Simulation summary

GGA-PBEsol predicts that Cd3Hg3S5Se (P3m1) has a formation energy from the elements of -0.40 eV per atom. PET-OMAD-S (machine-learned potential) gives Cd3ZnTe4 (P-43m) a formation energy from the elements of -0.38 eV per atom.